DFT results

According to r2SCAN meta-GGA, an In atom (bonded to 6 O; 3.55 Å from the defect) at interstitial H (charge -1; as H on metal; nearest metals Zn at 1.6 Å, In at 2.0 Å, In at 2.7 Å, Ga at 3.1 Å and In at 3.4 Å) in amorphous In-Ga-Zn-O (In:Ga:Zn = 3:1:1) (remark: not checked against measurements; a learned potential made the glass; usually not the lowest form at this charge; without the cell's charged background, about 0.2 eV higher per unit of positive charge; with the core hole its sign may differ) has an In 1s XPS binding energy shift (initial-state approximation) referenced to the mean of all In sites in the defect-free film of -0.48 eV and an In 1s BE shift (initial state only, same atom, defective minus pristine) of -0.13 eV. At the r2SCAN meta-GGA level, an In atom (neighbours O at 2.03, 2.18, 2.22, 2.24, 2.24 and 2.32 Å; nearest metal In at 3.19 Å; 2.56 Å from the defect) at interstitial H (charge +1; as a hydroxyl; nearest metals Zn at 2.5 Å, In at 2.6 Å, In at 2.7 Å, In at 2.9 Å and In at 3.1 Å) in amorphous indium zinc oxide with an atomic In:Zn ratio of 5:1 (remark: not checked against measurements; a learned potential made the glass; without the cell's charged background, about 0.2 eV higher per unit of positive charge; with the core hole its sign may differ) shows an In 1s XPS binding energy shift (initial-state approximation) referenced to the mean of all In sites in the defect-free film of -0.13 eV and an In 1s BE shift (initial state only, same atom, defective minus pristine) of -0.31 eV. According to r2SCAN meta-GGA, an In atom (bonded to 6 O; 3.24 Å from the defect) at interstitial H (charge -1; as H on metal; nearest metals Zn at 1.7 Å, In at 1.9 Å, In at 2.8 Å, Zn at 2.8 Å and Zn at 2.9 Å) in amorphous In-Zn oxide (In:Zn = 1:5) (remark: not checked against measurements; a learned potential made the glass; usually not the lowest form at this charge; without the cell's charged background, about 0.2 eV higher per unit of positive charge; with the core hole its sign may differ) has an In 1s XPS binding energy shift (initial-state approximation) referenced to the mean of all In sites in the defect-free film of -0.46 eV and an In 1s BE shift (initial state only, same atom, defective minus pristine) of -0.06 eV. According to r2SCAN meta-GGA, an In atom (bonded to 6 O; 3.31 Å from the defect) at an O vacancy (charge 0; the missing O was bonded to 1 In, 1 Ga and 1 Zn; nearest metals In at 1.8 Å, Ga at 2.5 Å, Zn at 2.6 Å, Zn at 2.7 Å and In at 3.3 Å) in amorphous In-Ga-Zn-O (In:Ga:Zn = 3:2:1) (remark: not checked against measurements; a learned potential made the glass; it may ionize in a larger cell; with the core hole its sign may differ) has an In 1s XPS binding energy shift (initial-state approximation) referenced to the mean of all In sites in the defect-free film of 0.26 eV and an In 1s BE shift (initial state only, same atom, defective minus pristine) of -0.12 eV. According to r2SCAN meta-GGA, an In atom (bonded to 6 O; to 5 O without the defect; 3.19 Å from the defect) at an O vacancy holding one H (charge -1; as H on metal; the missing O was bonded to 2 In and 2 Zn; nearest metals In at 1.6 Å, In at 2.0 Å, Zn at 2.1 Å, Zn at 3.2 Å and Zn at 3.5 Å) in amorphous In-Ga-Zn-O (In:Ga:Zn = 5:1:3) (remark: not checked against measurements; a learned potential made the glass; metals trap two of the electrons, and in HSE06 such forms are almost never as stable as charge +1; without the cell's charged background, about 0.2 eV higher per unit of positive charge; with the core hole its sign may differ) has an In 1s XPS binding energy shift (initial-state approximation) referenced to the mean of all In sites in the defect-free film of 0.20 eV and an In 1s BE shift (initial state only, same atom, defective minus pristine) of 0.05 eV. At the r2SCAN meta-GGA level, an In atom (bonded to 6 O; 3.00 Å from the defect) at interstitial H (charge -1; as a hydroxyl; nearest metals In at 2.5 Å, In at 2.6 Å, In at 2.7 Å, In at 2.9 Å and In at 3.0 Å) in non-crystalline In2O3 (remark: not checked against measurements; a learned potential made the glass; it may ionize in a larger cell; metals trap two of the electrons, and in HSE06 such forms are almost never as stable as charge +1; without the cell's charged background, about 0.2 eV higher per unit of positive charge; with the core hole its sign may differ) shows an In 1s XPS binding energy shift (initial-state approximation) referenced to the mean of all In sites in the defect-free film of -0.16 eV and an In 1s BE shift (initial state only, same atom, defective minus pristine) of 0.00 eV. According to r2SCAN meta-GGA, an In atom (bonded to 5 O; 2.91 Å from the defect) at an O vacancy holding one H (charge -1; as H on metal; the missing O was bonded to 3 In; nearest metals In at 1.7 Å, In at 1.8 Å, In at 2.2 Å, Zn at 3.1 Å and In at 3.2 Å) in non-crystalline InGaZnO4 (remark: not checked against measurements; a learned potential made the glass; it may ionize in a larger cell; metals trap two of the electrons, and in HSE06 such forms are almost never as stable as charge +1; without the cell's charged background, about 0.2 eV higher per unit of positive charge; with the core hole its sign may differ) has an In 1s XPS binding energy shift (initial-state approximation) referenced to the mean of all In sites in the defect-free film of -0.02 eV and an In 1s BE shift (initial state only, same atom, defective minus pristine) of -0.09 eV. According to r2SCAN meta-GGA, an In atom (bonded to 4 O; to 5 O without the defect; 2.53 Å from the defect) at an O vacancy with two H 3.6 and 3.9 Å away (charge +2; as one H on metal and a hydroxyl; the missing O was bonded to 1 In and 3 Zn; the metals nearest to the vacant site are Zn at 1.7 Å, Zn at 2.2 Å, Zn at 2.2 Å, In at 2.5 Å and Zn at 3.0 Å) in amorphous In-Ga-Zn-O (In:Ga:Zn = 2:1:3) (remark: not checked against measurements; a learned potential made the glass; without the cell's charged background, about 0.2 eV higher per unit of positive charge; with the core hole its sign may differ) has an In 1s XPS binding energy shift (initial-state approximation) referenced to the mean of all In sites in the defect-free film of 0.31 eV and an In 1s BE shift (initial state only, same atom, defective minus pristine) of 0.41 eV. At the r2SCAN meta-GGA level, an In atom (bonded to 5 O; 3.59 Å from the defect) at interstitial H (charge -1; as a hydroxyl; nearest metals In at 2.6 Å, In at 2.7 Å, In at 3.2 Å, In at 3.2 Å and In at 3.4 Å) in amorphous indium zinc oxide with an atomic In:Zn ratio of 1:1 (remark: not checked against measurements; a learned potential made the glass; it may ionize in a larger cell; metals trap two of the electrons, and in HSE06 such forms are almost never as stable as charge +1; without the cell's charged background, about 0.2 eV higher per unit of positive charge; with the core hole its sign may differ) shows an In 1s XPS binding energy shift (initial-state approximation) referenced to the mean of all In sites in the defect-free film of -0.13 eV and an In 1s BE shift (initial state only, same atom, defective minus pristine) of 0.04 eV. According to r2SCAN meta-GGA, an In atom (bonded to 6 O; 3.27 Å from the defect) at interstitial H (charge +1; as a hydroxyl; nearest metals Ga at 2.3 Å, Ga at 2.4 Å, In at 2.5 Å, Ga at 3.0 Å and In at 3.0 Å) in amorphous indium gallium oxide with an atomic In:Ga ratio of 1:2 (remark: not checked against measurements; a learned potential made the glass; without the cell's charged background, about 0.2 eV higher per unit of positive charge; with the core hole its sign may differ) has an In 1s XPS binding energy shift (initial-state approximation) referenced to the mean of all In sites in the defect-free film of -0.51 eV and an In 1s BE shift (initial state only, same atom, defective minus pristine) of 0.14 eV.